| formula | case | method | remark | overlayer-induced change in work function ΔW [eV] |
|---|---|---|---|---|
| clean Cu(111) single-crystal surface | ordered monolayer of the sulfonic acid C12H26O3S (R-SO3H → RSO3* + ½ H2, R = dodecyl), grafting density 4.55 molecules/nm², 1 per simulation cell | optB88-vdW on rev-vdW-DF2 geometries | this kind of calculation missed its lab check; such changes were mostly too negative; noisy by about 0.05 eV | -1.42 |
| bare Mo(110) | ordered monolayer of the sulfonic acid C18H38O3S (R-SO3H → RSO3* + ½ H2, R = octadecyl), 4.09 molecules per nm², 2 per cell | BEEF-vdW on rev-vdW-DF2 geometries | this kind of calculation missed its lab check; such changes were mostly too negative | -2.74 |